Computed values

Formula  Case  Method  Remark  Reverse activation energy relative to the separately adsorbed products [eV]
the reaction HI* → H* + I* on Mo(321) precovered with 6.3 I per nm²  1.11 nm² cell  RPBE//rev-vdW-DF2  -  1.88
the reaction SiH3CH3* → CH3* + SiH3* on Ni/Si-terminated NiSi(111) precovered with 6.9 Cl per nm²  1.16 nm² cell  rev-vdW-DF2  this method missed its lab check on clean surfaces' barriers; the layer rearranges into a higher form than its reference, and a lower one may exist; the barrier may be too high, as the path starts above the reactants' lowest state; the saddle has no imaginary mode on a rigid slab  2.03
transfer of one chlorine atom from SiH2Cl2* to the surface, leaving SiH2Cl*, on CoSi(100) (Co/Si-terminated, 3.4 preadsorbed CH2CHCH2/nm²)  A = 1.17 nm²  r²SCAN+rVV10//rev-vdW-DF2  the same calculation in rev-vdW-DF2 missed its lab check on clean surfaces' barriers; the layer rearranges into a higher form than its reference, and a lower one may exist; the saddle has no imaginary mode on a rigid slab; the slab's lower magnetic state isn't used  1.04
reaction Si3H8* + Cl* → SiH3SiH2SiH2* + HCl* on Si-terminated Mo3Si(110) precovered with 8.9 Cl per nm²  A = 1.35 nm²  rev-vdW-DF2  this method missed its lab check on clean surfaces' barriers; the surface itself rearranges; the layer rearranges into a higher form than its reference, and a lower one may exist; an adsorbed state may be short-lived; the barrier may be too high, as the path starts above the reactants' lowest state  3.16
reaction Si3H8* → SiH3SiH2* + SiH3* on Ru/Si-terminated CsCl-type RuSi(110) precovered with 14.4 Si per nm²  A = 0.97 nm²  r²SCAN+rVV10//rev-vdW-DF2  the same calculation in rev-vdW-DF2 missed its lab check on clean surfaces' barriers; the surface itself rearranges  1.60